At the harmonic transition-state theory on r²SCAN+rVV10//rev-vdW-DF2 level, dissociation of adsorbed HBr into Br* and H* on Mo(110) at a Br precoverage of 6.2 nm⁻² (A = 1.12 nm²) (remark: the same calculation in rev-vdW-DF2 missed its lab check on clean surfaces' barriers; the saddle is mainly another motion than the bond's breaking) shows a log10 of the forward rate constant in s⁻¹ (200 °C) of 13.0, a log10 of the forward rate constant in s⁻¹ (300 °C) of 13.1, a log10 of the forward rate constant in s⁻¹ (400 °C) of 13.1 and a log10 of the backward rate constant in s⁻¹ (300 °C, per site at unit coverages) of -7.4.